When monoclinic AuB3Sb3 in Pm, no. 6 is calculated with DFT-PBE, the average Sb-site bond length (3 nearest neighbors) is 2.506 Å.